Calculated properties

1. gas-phase dissociative ionization e⁻ + Hdmae → NMe2⁺ (rearranged) + CH2CH2OH + 2 e⁻, parent molecule: 2-dimethylaminoethanol: B2GP-PLYP-D3(BJ)//ωB97X-D3(BJ) (remark: this method's mean absolute error is over its lab check's limit) thermodynamic threshold (T = 0 K) 9.05 eV
2. gas-phase dissociative electron attachment e⁻ + NbCl4(NEtMe) → NbCl3(NEtMe)⁻ + Cl: B2GP-PLYP-D3(BJ)//ωB97X-D3(BJ) (remark: not checked against measurements) thermodynamic threshold (T = 0 K) 1.67 eV
3. gas-phase dissociative electron attachment e⁻ + AsMe2(OSiMe3) → AsMe2⁻ + OSiMe3: CCSD(T)//ωB97X-D3(BJ) (remark: not checked against measurements) thermodynamic threshold (T = 0 K) 3.17 eV
4. the gas-phase dissociative electron attachment e⁻ + NbCl4(OSiMe3) → NbCl4 + OSiMe3⁻: B2GP-PLYP-D3(BJ)//ωB97X-D3(BJ) (remark: not checked against measurements) thermodynamic threshold (T = 0 K) 1.37 eV
5. gas-phase dissociative electron attachment e⁻ + MnCp(CO)(CNMe) → Mn(CO)(CNMe) + Cp⁻, CNMe: methyl isocyanide: PBE0-D3(BJ)//ωB97X-D3(BJ) (remark: not checked against measurements; a ground state's spin is unsure) thermodynamic threshold (T = 0 K) 1.60 eV
6. gas-phase dissociative ionization e⁻ + Ge(NMe2)3 → Ge(NMe2)2 + NMe2⁺ (rearranged) + 2 e⁻: B2GP-PLYP-D3(BJ)//ωB97X-D3(BJ) (remark: not checked against measurements) thermodynamic threshold (T = 0 K) 6.81 eV
7. gas-phase dissociative ionization e⁻ + NbCl5(NHMe2) → NbCl5 + HNMe2⁺ + 2 e⁻: PBE0-D3(BJ)//ωB97X-D3(BJ) (remark: not checked against measurements) thermodynamic threshold (T = 0 K) 9.20 eV
8. gas-phase dissociative ionization e⁻ + NEtMe2 → NMe2⁺ (rearranged) + C2H5 + 2 e⁻, parent molecule: ethyldimethylamine: PBE0-D3(BJ)//ωB97X-D3(BJ) thermodynamic threshold (T = 0 K) 8.99 eV
9. gas-phase dissociative ionization e⁻ + MnCpF → MnF⁺ + Cp + 2 e⁻: CCSD(T)//ωB97X-D3(BJ) (remark: not checked against measurements) thermodynamic threshold (T = 0 K) 11.44 eV
10. gas-phase dissociative ionization e⁻ + MgCp(NEt2) → Mg(NEt2)⁺ (rearranged) + Cp + 2 e⁻: r2SCAN-D4//ωB97X-D3(BJ) (remark: not checked against measurements) thermodynamic threshold (T = 0 K) 10.08 eV
11. gas-phase dissociative ionization e⁻ + GaF3(OMe2) → GaF2(OMe2)⁺ + F + 2 e⁻: CCSD(T)//ωB97X-D3(BJ) (remark: not checked against measurements) thermodynamic threshold (T = 0 K) 12.69 eV
12. gas-phase dissociative ionization e⁻ + Me2S → SMe⁺ (rearranged) + CH3 + 2 e⁻, parent molecule: dimethyl sulfide: CCSD(T)//ωB97X-D3(BJ) (remark: not checked against measurements) thermodynamic threshold (T = 0 K) 10.95 eV
13. gas-phase dissociative ionization e⁻ + GeMe2(iPr) → GeMe2⁺ + iPr + 2 e⁻: CCSD(T)//ωB97X-D3(BJ) (remark: not checked against measurements) thermodynamic threshold (T = 0 K) 9.79 eV
14. the gas-phase dissociative ionization e⁻ + SiEt(NMe2)2 → SiEt(NMe2) + NMe2⁺ (rearranged) + 2 e⁻: CCSD(T)//ωB97X-D3(BJ) (remark: not checked against measurements) thermodynamic threshold (T = 0 K) 7.99 eV
15. gas-phase ion-pair formation e⁻ + TiCp(NH2)2 → Ti(NH2)2⁺ + Cp⁻ + e⁻: CCSD(T)//ωB97X-D3(BJ) (remark: not checked against measurements) thermodynamic threshold (T = 0 K) 9.08 eV
16. the gas-phase dissociative ionization e⁻ + SePh2 → SePh⁺ + Ph + 2 e⁻: ωB97M-V//ωB97X-D3(BJ) (remark: not checked against measurements) thermodynamic threshold (T = 0 K) 11.29 eV
17. gas-phase dissociative electron attachment e⁻ + Hf(CF3)(NMe2)3 → Hf(CF3)(NMe2)2 + NMe2⁻: B2GP-PLYP-D3(BJ)//ωB97X-D3(BJ) (remark: not checked against measurements) thermodynamic threshold (T = 0 K) 4.01 eV
18. gas-phase ion-pair formation e⁻ + SiCl3(NMe2) → SiCl3⁻ + NMe2⁺ (rearranged) + e⁻: B2GP-PLYP-D3(BJ)//ωB97X-D3(BJ) (remark: not checked against measurements) thermodynamic threshold (T = 0 K) 7.04 eV
19. the gas-phase dissociative ionization e⁻ + Co(CO)2(NO)(SMe2) → Co(CO)(NO)(SMe2)⁺ + CO + 2 e⁻: B2GP-PLYP-D3(BJ)//ωB97X-D3(BJ) (remark: not checked against measurements; an electronic state is unsure) thermodynamic threshold (T = 0 K) 8.77 eV
20. gas-phase ion-pair formation e⁻ + P(iPr)3 → P(iPr)2⁻ + iPr⁺ + e⁻: PBE0-D3(BJ)//ωB97X-D3(BJ) (remark: not checked against measurements) thermodynamic threshold (T = 0 K) 9.19 eV
21. the gas-phase dissociative electron attachment e⁻ + SeH(NHtBu) → Se(NHtBu) + H⁻: r2SCAN-D4//ωB97X-D3(BJ) (remark: not checked against measurements) thermodynamic threshold (T = 0 K) 1.95 eV
22. gas-phase dissociative ionization e⁻ + BH(iPr)2 → BH(iPr) + iPr⁺ + 2 e⁻: ωB97M-V//ωB97X-D3(BJ) (remark: not checked against measurements) thermodynamic threshold (T = 0 K) 11.43 eV
23. gas-phase ion-pair formation e⁻ + BMe2Ph → BMe2⁺ + Ph⁻ + e⁻: ωB97M-V//ωB97X-D3(BJ) (remark: not checked against measurements) thermodynamic threshold (T = 0 K) 9.78 eV
24. the gas-phase dissociative ionization e⁻ + Ti(NEt2)4 → Ti(NEt2)3 + NEt2⁺ (rearranged) + 2 e⁻: PBE0-D3(BJ)//ωB97X-D3(BJ) (remark: not checked against measurements) thermodynamic threshold (T = 0 K) 8.33 eV
25. the gas-phase dissociative ionization e⁻ + VF5 → VF4⁺ + F + 2 e⁻: CCSD(T)//ωB97X-D3(BJ) (remark: not checked against measurements; some of this molecule's thresholds have a large triples correction) thermodynamic threshold (T = 0 K) 13.11 eV
26. gas-phase dissociative ionization e⁻ + MgCp2(OH2) → MgCp2⁺ + H2O + 2 e⁻: r2SCAN-D4//ωB97X-D3(BJ) (remark: not checked against measurements) thermodynamic threshold (T = 0 K) 7.93 eV
27. gas-phase dissociative ionization e⁻ + PMe2(NEtMe) → PMe(NEtMe) + CH3⁺ + 2 e⁻: PBE0-D3(BJ)//ωB97X-D3(BJ) (remark: not checked against measurements) thermodynamic threshold (T = 0 K) 12.85 eV
28. gas-phase dissociative ionization e⁻ + TeMe(OtBu) → Te(OtBu) + CH3⁺ + 2 e⁻: B2GP-PLYP-D3(BJ)//ωB97X-D3(BJ) (remark: not checked against measurements) thermodynamic threshold (T = 0 K) 11.94 eV
29. the gas-phase ion-pair formation e⁻ + MgH(NiPr2) → Mg(NiPr2)⁺ (rearranged) + H⁻ + e⁻: CCSD(T)//ωB97X-D3(BJ) (remark: not checked against measurements) thermodynamic threshold (T = 0 K) 8.74 eV
30. gas-phase dissociative electron attachment e⁻ + Se(NH2)(NEt2) → Se(NH2) + NEt2⁻: r2SCAN-D4//ωB97X-D3(BJ) (remark: not checked against measurements) thermodynamic threshold (T = 0 K) 1.09 eV
31. the gas-phase dissociative electron attachment e⁻ + PtCpMe3 → PtMe3 + Cp⁻: r2SCAN-D4//ωB97X-D3(BJ) (remark: not checked against measurements) thermodynamic threshold (T = 0 K) 1.31 eV
32. ReO2F2 + F⁻ channel of DEA to gaseous ReO2F3: CCSD(T)//ωB97X-D3(BJ) (remark: not checked against measurements; some of this molecule's thresholds have a large triples correction) thermodynamic threshold (T = 0 K) 0.79 eV